First-principles data

| Crystal | Space group | Case | Theory | Result |
|---|---|---|---|---|
| SrLaZn₂Si₂ | P3̄m1 | - | WC | density of states within about 0.2 eV of the Fermi energy 0.411 states/eV per atom; Voigt–Reuss–Hill shear modulus 50.72 GPa; Hill Young's modulus EH 121.8 GPa; elastic tensor component C11 159.3 GPa; elastic tensor component C12 30.45 GPa; elastic tensor component C13 38.19 GPa |
| (001)-oriented Ir₂Ni surface | I4/mmm | 21.6 Å film | vdW-DF-C09 | density of states within about 0.2 eV of the Fermi energy 1.432 states/eV per atom |
| Sc₄ZrPd₅ | P4/mmm | - | BLYP | density of states within about 0.2 eV of the Fermi energy 0.793 states/eV per atom |
| (110)-oriented CsCl-type AlY surface | - | 12.6 Å film | DFT-PBEsol | density of states within about 0.2 eV of the Fermi energy 0.520 states/eV per atom |
| (112̄0)-oriented ZrTiNb₂N₄ surface | P3m1 | 7.5 Å film | DFT-PBEsol | density of states within about 0.2 eV of the Fermi energy 0.701 states/eV per atom |
| (010)-oriented RhNi₃Si₂ surface | Pmc2₁ | 6.9 Å film | DFT (r2SCAN) | density of states within about 0.2 eV of the Fermi energy 0.379 states/eV per atom |
| (110)-oriented Fe₄Pt₃Ni surface | P4/mmm | 7.5 Å film | SOGGA | density of states within about 0.2 eV of the Fermi energy 1.093 states/eV per atom; DOS spin polarization near EF -52.86 %; maximum atom-resolved spin moment 3.091 μ_B |
| (010)-oriented Zr₂NiGe₂ surface | C2/m | 7.9 Å film | DFT (LDA) | density of states within about 0.2 eV of the Fermi energy 0.814 states/eV per atom |